Calculated properties

With HSE06 on r2SCAN geometries, we obtain for a Zn atom (neighbours O at 1.87, 1.90 and 1.93 Å; nearest metal Ga at 2.86 Å; 1.94 Å from the defect) at an O vacancy (charge +1; the missing O was bonded to 2 In and 2 Zn; nearest metals Zn at 1.9 Å, In at 2.0 Å, In at 2.5 Å, Zn at 3.0 Å and Ga at 3.4 Å) in amorphous In-Ga-Zn oxide (In:Ga:Zn = 1:1:2) (remark: a learned potential made the glass; this form is never the stable one in HSE06) a s-orbital spin population in the atom's PAW sphere of 0.007 electrons, a spin-up minus spin-down p occupancy of the atom's PAW sphere of 0.024 electrons and a d-orbital spin population in the atom's PAW sphere of 0.011 electrons.
Calculations on hafnium-doped β-Ga₂O₃ (C2/m) at a doping level of 9.5×10²⁰ cm⁻³ (2.5% of the gallium sites) (neutral dopants periodically arranged on sites with 6-fold oxygen coordination, undoped lattice constants from r2SCAN, SOC omitted) with HSE06 on r2SCAN geometries (remark: this method missed its lab check) yield a Fermi level position above the VBM of 5.168 eV, an increase in the optical absorption threshold energy of 1.031 eV, a m*_e,opt of 0.410 mₑ and an intraband plasma frequency of 1.79 eV.
With B2GP-PLYP-D3(BJ)//ωB97X-D3(BJ), we obtain for the gas-phase dissociative ionization e⁻ + SiMe3(NMe2) → SiMe3⁺ + NMe2 + 2 e⁻ (remark: not checked against measurements) a thermodynamic energy threshold E_thr at 0 K of 10.21 eV.
Calculations on a (001)-oriented SrIrO₃/P4mm-PbTiO₃/SrIrO₃ heterostructure with SrO-terminated electrodes under short-circuit boundary conditions (17 cation planes thick, ending in TiO2, cubic perovskite SrIrO3 strained to fit the film, abrupt single-domain model, at the interface that the polarization points toward) with r2SCAN+rVV10 (remark: not checked against measurements) yield a height of the first electrode layer above the film's outermost cations of 1.91 angstrom, a buckling Δz of the first electrode plane of 0.20 angstrom, an areal charge density σ of the nearer electrode half from Bader analysis of 0.43 e/nm², an average Bader charge of the film's outermost O atoms of -1.29 e and a height of the film's outermost O atom relative to its last cation plane of -0.17 angstrom.
With r2SCAN + Boltzmann transport with a constant mean free path, we obtain for TiPdSi (Pnma) (r2SCAN structure, axes b < a < c) (remark: this method missed its lab check; a component's sign depends on the scattering that is assumed) an ordinary R_H (B ∥ a, B → 0, 295 K) of 11.2 ×10⁻¹⁰ m³/C, a weak-field ordinary Hall coefficient at 295 K with the magnetic field along the b axis of 96.4 ×10⁻¹⁰ m³/C, an ordinary weak-field Hall coefficient at 295 K with the field along the c axis (negative for electron-like carriers) of 39.7 ×10⁻¹⁰ m³/C and a directionally averaged low-field Hall coefficient R_0 at T = 295 K of 49.1 ×10⁻¹⁰ m³/C.
With LAK on r2SCAN geometries, we obtain for InP (F-43m) at a substitutional S doping level of 7.3×10²⁰ cm⁻³ (P-site dopant fraction x = 3.7%) (neutral dopant repeated periodically, cell clamped at the dopant-free r2SCAN+rVV10 lattice, SO coupling ignored) (remark: not checked against measurements) an rms electron–impurity matrix element times supercell volume at momentum transfer 0.62 Å⁻¹, 0.83 eV from the band edge of 140 eV Å³.
With RPBE-D3//r2SCAN+rVV10, we obtain for NH₃ adsorbed on bare Ge(111), with adatoms and rest atoms (2×2) (molecular adsorbate, areal density 0.60 nm⁻²) (remark: the same calculation in r2SCAN+rVV10 missed its lab check; a bond of the surface opens) an electronic adsorption energy ΔE_ads, exothermic negative of -0.42 eV.
Calculations on hexafluoroacetylacetone (enol) adsorbed on a-Si₃N₄ slab terminated by NH₂ (4.3 nm⁻²) and NH (4.3 nm⁻²) (in-plane cell area 1.16 nm²) with r2SCAN+rVV10 (remark: not checked against measurements; one patch of a glass that a learned potential made; the slab has a lower form) yield a molecular adsorption energy (negative if bound) of -0.87 eV.
With r2SCAN + Boltzmann transport with a constant mean free path, we obtain for KAu₅ (P6/mmm) (after r2SCAN structural relaxation) (remark: this method missed its lab check) an ordinary R_H (B ∥ a, B → 0, 295 K) of -2.22 ×10⁻¹⁰ m³/C, an ordinary weak-field Hall coefficient at 295 K with the field along the c axis (negative for electron-like carriers) of -4.43 ×10⁻¹⁰ m³/C and a directionally averaged low-field Hall coefficient R_0 at T = 295 K of -2.96 ×10⁻¹⁰ m³/C.
Calculations on a Ga atom (with a share of the trapped electrons; neighbours O at 1.92, 1.93 and 1.99 Å; nearest metal Zn at 2.52 Å; 1.44 Å from the defect) at an O vacancy (charge 0; the missing O was bonded to 1 In, 1 Ga and 1 Zn; nearest metals Ga at 1.4 Å, Zn at 1.6 Å, In at 2.4 Å, Ga at 3.1 Å and In at 3.4 Å) in amorphous indium gallium zinc oxide with an atomic ratio of In:Ga:Zn = 1:3:2 with r2SCAN (remark: not checked against measurements; a learned potential made the glass; with the core hole its sign may differ) yield an initial-state Ga 1s core-level shift (CLS) from the mean Ga binding energy in the defect-free film of 0.27 eV and an initial-state ΔBE(Ga 1s) vs. the same atom without the defect of 0.19 eV.
Calculations on the ligand exchange reaction [Pt(H₂O)₄]²⁺ + NH₃ → [Pt(NH₃)(H₂O)₃]²⁺ + H₂O in water with r2SCAN-D4/SMD//B3LYP-D4 with no outer waters (remark: the same calculation in ωB97M-V/SMD missed its lab check; the method's mean absolute error on like measurements is 8.8 log units) yield a common logarithm of the equilibrium binding constant at 25 °C of 17.3.
Calculations on H2O adsorbed on a full inhibitor layer of methanesulfonic acid (bound by MeSO3H → CH3SO3* + ½ H2; 6.1 per nm²) on bare W(110) (1.48 nm² cell) with transition-state theory on r2SCAN+rVV10 (remark: this method missed its lab check on layers' densities and losses; includes a rearrangement of the surface) yield an Arrhenius parameter E_a of molecular desorption at 250 °C of 1.26 eV, a log10(ν_des / s⁻¹) for desorption of the intact molecule at 250 °C of 16.5, a log10 of the molecular desorption rate constant in s⁻¹ at 150 °C of 1.5, a log10 of the molecular desorption rate constant in s⁻¹ at 250 °C of 4.4, a log10 of the molecular desorption rate constant in s⁻¹ at 350 °C of 6.4 and a log10 of the molecular desorption rate constant in s⁻¹ at 450 °C of 7.7.
Calculations on B2 MgAu (Pm-3m) with RPBE + Boltzmann transport (remark: the same calculation in r2SCAN missed its lab check) yield an intrinsic (phonon-limited) resistivity ρ at 295 K of 6.10 uOhm cm, an intrinsic (phonon-limited) resistivity ρ at 373 K of 7.76 uOhm cm and an intrinsic (phonon-limited) resistivity ρ at 673 K of 14.1 uOhm cm.
With transition-state theory on r2SCAN+rVV10, we obtain for the etch step (*Si)2SiF2 + H2O(g) → (*Si)SiF2(OH) + *SiH (H2O breaking the Si-Si back bond; once the site has reacted with 1 HF) on Si(111), with one H on each top Si atom (1.15 nm² cell) (remark: this method missed its lab check on barriers) a log10 of the rate per empty site in s⁻¹ for gas-phase reactant at 1 Torr crossing the barrier at 25 °C of -11.9, a log10 of the rate per empty site in s⁻¹ for gas-phase reactant at 1 Torr crossing the barrier at 250 °C of -5.9, a log10 of the rate per empty site in s⁻¹ for gas-phase reactant at 1 Torr crossing the barrier at 600 °C of -2.5, a common logarithm of the elementary-step rate constant in s⁻¹ at 25 °C, referenced to the adsorbed state of -6.0 and a common logarithm of the elementary-step rate constant in s⁻¹ at 250 °C, referenced to the adsorbed state of 1.2.
With harmonic transition-state theory on RPBE//rev-vdW-DF2, we obtain for the reaction Ru(cod)(CO)3* → Ru(cod)(CO)2* + CO* on Ru(0001) (cod: 1,5-cyclooctadiene) (remark: a ligand is bound by another atom than usual; the saddle is mainly another motion than the bond's breaking) a log10(k_f/s⁻¹) at 200 °C of 13.0, a log10(k_f/s⁻¹) at 300 °C of 13.1 and a log10(k_f/s⁻¹) at 400 °C of 13.1.
With r2SCAN+rVV10, we obtain for the polar Pca2₁ phase of HfO₂ with 6.25 cat.% Er and compensating vacancies on 1.56% of O sites ((001) growth plane, -2% biaxial strain, disorder represented by a single quasi-random Hf₃₀Er₂O₆₃ supercell) an Er effective coordination number of 6.3, an average bond length l_av of Er of 2.228 angstrom, a Hf effective coordination number of 6.7, an average bond length l_av of Hf of 2.113 angstrom, an O effective coordination number of 3.4 and an average bond length l_av of O of 2.116 angstrom.
Calculations on Sr-Hf co-doped wurtzite AlN with 8.33% Sr and 8.33% Hf on the cation sites (no applied stress, one SQS realization with cell contents Al₄₀Sr₄Hf₄N₄₈) with r2SCAN+rVV10 (remark: this method missed its lab check) yield an ε∞ (E ⊥ c) of 4.70 and an ε∞ (E ∥ c) of 4.91.
Calculations on the gas-phase reaction AsH2(tBu) → AsH2 + tBu with r2SCAN-D4//PBE0-D3(BJ) yield a bond dissociation enthalpy at 298 K of 209.5 kJ mol⁻¹.
Calculations on W₂CoB₂ (Immm) with r2SCAN + Boltzmann transport (remark: this method missed its lab check) yield an electron-phonon resistivity at 373 K along [100] of 24.1 uOhm cm, a phonon-limited electrical resistivity along b at 373 K of 18.0 uOhm cm, a ρ_ph along the c axis at 373 K of 33.3 uOhm cm and a ρ_ph,avg at 373 K (average over directions) of 23.6 uOhm cm.
Calculations on the gas-phase dissociation PMe2(OSiMe3)⁺ → PMe2⁺ + OSiMe3 with ωB97M-V//ωB97X-D3(BJ) (remark: not checked against measurements) yield a fragmentation energy at 0 K of 4.65 eV.
With r2SCAN + Landauer transport, we obtain for F at the Σ5 (210)[001] symmetric tilt grain boundary in fcc Ir (substituting for Ir, 1.21 solute atoms per nm²) (remark: this method missed its lab check on pure metals' clean boundaries; may not be converged) a segregation-induced change in GB specific resistance of 0.153 fΩ m², a RA product of 0.611 fΩ m², a mean probability of electron backscattering at the interface of 55.6 % and a Landauer conductance divided by cross-sectional area of 0.9108 ×10¹⁵ S/m².
With HSE06-D3(BJ)//r2SCAN+rVV10 with a ωB97M-V cluster correction, we obtain for the reaction Br* + H* → HBr(g) (recombinative desorption) at two neighbouring rebonded atoms at a step's foot (Si-Br and Ge-H) on otherwise Cl-passivated Si(001)-2×1 surface with rebonded SB steps (in-plane supercell area 4.73 nm²) (remark: r2SCAN+rVV10 missed its lab check on barriers; the saddle may be that of another motion) an activation energy of 2.41 eV and a reverse barrier from the adsorbed products of 0.07 eV.
Calculations on the Si-H cleavage reaction between the OH⁻ anion and SiGe in aqueous media (cluster model: Si(GeH₃)₂(SiH₃)-H) (3 added explicit waters, c(etchant) = 1 mol/L, along the associative path) with ωB97M-V/C-PCM//B3LYP-D4 (remark: this method missed its lab check; in ωB97M-V/SMD it lies below a neighboring minimum, so is no barrier from that side) yield a relative Gibbs energy of the third transition state (hydrogen transfer, 25 °C, separated reactants = 0) of 58.3 kJ mol⁻¹.
Calculations on the first transition state in the aqueous cleavage of the Si-Si bond of SiH2-SiH2 in the ring SiH2(SiH2)3 (a cluster model of amorphous silicon) by HF2⁻ (3 further explicit waters, etchant at 1 mol/L, associative path; at this point: Si-F forms) with ωB97M-V/SMD//B3LYP-D4 yield a WBI(Si–Si_leaving) of 0.97, an intrinsic atomic orbital partial charge on the central silicon atom of 0.39 e, an intrinsic atomic orbital (IAO) charge of the departing silicon of 0.18 e and a Si-F Wiberg bond order (forming bond) of 0.16.
With PBEsol, we obtain for wurtzite AlN with Zn on 12.5% of the cation sites and Si on 12.5% of the cation sites (stress-free, one quasi-random Al36Zn6Si6N48 cell) (remark: the same calculation in r2SCAN+rVV10 missed its lab check) an ε∞ (E ⊥ c) of 4.80 and an ε∞ (E ∥ c) of 5.04.
Calculations on the gas-phase reaction Ge(OiPr)4 + H2S → Ge(OiPr)3(SH) + iPrOH with r2SCAN-D4//PBE0-D3(BJ) (remark: not checked against measurements; the barrier from the reactants' complex may be much higher) yield a Δ‡H (one step, 298 K, from separated reactants) of 52.8 kJ mol⁻¹.
With r2SCAN+rVV10, we obtain for Si₂Cl₆ adsorbed on Si-CH₃-terminated a-SiO₂ (4.1 Si-CH₃ nm⁻²) (molecular adsorbate, areal density 0.69 nm⁻²) (remark: one small patch, and a learned potential made the glass) a shortest adsorbate-surface Cl(ads)···O(surf) contact (non-bonded) of 3.24 angstrom, a largest Δr(Si–Cl) upon adsorption of -0.007 angstrom and a largest change in Si-Si bond length on adsorption of 0.004 angstrom.
Calculations on interstitial Ga in organosilicate glass (SiCOH) with a CH3/Si ratio of 2/3 (+1 charge state, average over supercells) with r2SCAN+rVV10 on r2SCAN geometries (remark: not checked against measurements; the glass is a bond-switching model) yield a barrier to diffuse 10 Å from its lowest-energy site of 0.75 eV.
Calculations on C40 niobium disilicide with HSE06 (remark: not checked against measurements) yield a (ρ₀λ)_a, constant mean free path of 20.2 ×10⁻¹⁶ Ω m², a (ρ₀λ)_c, constant mean free path of 20.7 ×10⁻¹⁶ Ω m² and a direction-averaged ρ₀λ product (constant mean free path approximation) of 20.4 ×10⁻¹⁶ Ω m².
With ωB97M-V//r2SCAN+rVV10, we obtain for SrCp2 adsorbed on hydroxylated α-Al2O3(0001), with 15.3 bridging OH per nm² (coverage 0.73 per nm², intact) (remark: not checked against measurements) an electronic adsorption energy ΔE_ads, exothermic negative of -1.83 eV.
Calculations on Fe_6/TiN(100) (clean surface) (prior to any reaction with the substrate) with RPBE (remark: the same calculation in r2SCAN+rVV10 missed its lab check) yield an energy of the heaped or upright form less the flat-lying form of -0.75 eV.
With r2SCAN, we obtain for a nearest-neighbor Cl_{S}–Hᵢ pair in 2H-moly disulfide (2H polytype, at the measured lattice, charge 0, Cs symmetry, local vibrational mode: the highest of 5, mainly a stretch of Mo-H) a kinetic energy distribution (KED) fraction for the H atom in the defect of 0.99 and an inclination to the c axis of the motion of the hydrogen atom in the defect of 42 °.